Relaxed structures from a DFT study of the aqueous oxidation of the Ge-Si bond of GeH(SiH3)2-SiH3 (a cluster model of SiGe) by ClO⁻; 3 further explicit waters, multistep oxidation

They can include metastable forms and fragments. Learned potentials proposed many of the starting structures.

The reactants' complex (1 Cl, 1 Ge, 16 H, 4 O and 3 Si atoms, charge -1, singlet), relaxed in B3LYP-D4 in a continuum of water:
25
pbc="F F F"
Si 1.472 -1.296 1.128
Ge -0.895 -1.639 1.035
Si -2.063 0.231 1.944
Si -1.602 -2.115 -1.192
O -0.599 0.892 -0.753
Cl -1.777 1.705 -1.671
O 1.371 0.36 -2.4
O 3.011 2.106 -0.955
O 0.714 2.785 0.506
H 2.064 -2.078 2.248
H 1.802 0.134 1.347
H 2.126 -1.74 -0.131
H -1.196 -2.885 1.916
H -3.12 0.72 1.026
H -2.738 -0.164 3.216
H -1.142 1.346 2.277
H -0.514 -1.89 -2.175
H -2.784 -1.307 -1.577
H -1.996 -3.55 -1.3
H 0.583 0.52 -1.787
H 1.548 -0.59 -2.335
H 2.552 1.44 -1.516
H 2.291 2.411 -0.357
H 0.174 2.056 0.06
H 0.719 2.547 1.445

The products' complex (1 Cl, 1 Ge, 16 H, 4 O and 3 Si atoms, charge -1, singlet), relaxed in B3LYP-D4 in a continuum of water:
25
pbc="F F F"
Si -1.558 0.203 -1.374
Ge 0.56 0.533 -0.325
Si 2.336 1.389 -1.674
Si 1.585 -2.457 -0.97
O 1.102 -1.265 0.044
Cl -0.34 3.306 -0.781
O -0.256 -1.901 2.3
O -1.87 2.711 1.96
O -2.268 -0.03 2.414
H -2.668 0.847 -0.633
H -1.522 0.724 -2.763
H -1.836 -1.261 -1.443
H 0.549 1.024 1.128
H 1.825 1.826 -2.996
H 3.341 0.312 -1.905
H 3.024 2.522 -1.006
H 1.248 -2.114 -2.38
H 0.903 -3.727 -0.61
H 3.054 -2.675 -0.885
H 0.291 -1.702 1.498
H 0.348 -1.787 3.05
H -1.4 2.858 1.111
H -1.949 1.735 2.049
H -1.536 -0.693 2.354
H -2.965 -0.376 1.837

An intermediate (1 Cl, 1 Ge, 16 H, 4 O and 3 Si atoms, charge -1, singlet), relaxed in B3LYP-D4 in a continuum of water:
25
pbc="F F F"
Si -0.956 -3.03 0.069
Ge -0.515 -0.737 0.583
Si -1.368 -0.28 2.77
Si -1.772 0.625 -0.979
O 0.025 1.388 -1.352
Cl 0.094 2.651 -2.538
O 3.697 1.226 -0.491
O 2.005 -0.293 -2.201
O 1.446 2.475 0.714
H -0.343 -3.408 -1.233
H -0.416 -3.949 1.108
H -2.421 -3.27 -0.031
H 1.024 -0.588 0.67
H -2.855 -0.331 2.771
H -0.958 1.079 3.219
H -0.879 -1.256 3.783
H -1.871 0.274 -2.426
H -2.226 2.002 -0.621
H -3.065 -0.095 -0.542
H 2.986 1.695 -0.003
H 3.201 0.647 -1.11
H 1.238 0.259 -1.904
H 1.851 -1.158 -1.791
H 1.21 1.995 1.522
H 0.868 2.078 0.014
